Computed values

α-cristobalite SiO2(101) slab with 4.9 single Si–OH groups per square nanometer of surface, reaction O-AlCl2* + N2H4 → O-AlCl(NHNH2)* + HCl (co-reactant's ligand exchange; following O-H* + AlCl3 → O-AlCl2* + HCl; the grafted Al is bonded to one O and one OH of the surface), A_cell = 1.63 nm² by r2SCAN+rVV10 (remark: the saddle covers only part of the step; so low a frequency is only rough) -> lower bound on the imaginary frequency of the transition state 48 cm⁻¹